First-principles data

MnAlSi in Pnma, conduction electrons by HSE06 with spin–orbit coupling → thermoelectric power at 900 K and a carrier density of 1e+18 cm⁻³ -762 μV/K, thermoelectric power at 900 K and a carrier density of 1e+19 cm⁻³ -564 μV/K, thermoelectric power at 900 K and a carrier density of 1e+20 cm⁻³ -369 μV/K, thermoelectric power at 900 K and a carrier density of 1e+21 cm⁻³ -193 μV/K
MnRuIrSi in F-43m by r2SCAN with spin–orbit coupling → Mn orbital magnetic moment (spin quantization axis along [1 1̄ 1]) 0.045 μ_B, Mn orbital magnetic moment (spin quantization axis along [110]) 0.047 μ_B
Th₂OsAg in P2₁/m, Os-189 Mossbauer data by DFT-r2SCAN → Os quadrupole interaction eQV_zz -17.87 mm/s, principal EFG component Vzz at the Os site -25.1 ×10²¹ V/m², ηQ(Os) 0.28
AgMo(SO₄)₂ in C2/m by r2SCAN+U → energy above the ground-state hull 0.0 meV/atom